Task: estimate the rSCAN result for a (001)-oriented rutile GeO2 surface [P42/mnm, #136] (t_film = 7.3 Å) (remark: doubtful: it includes the strain energy of another functional's geometry).
Answer: γ_surf 2.59 J/m^2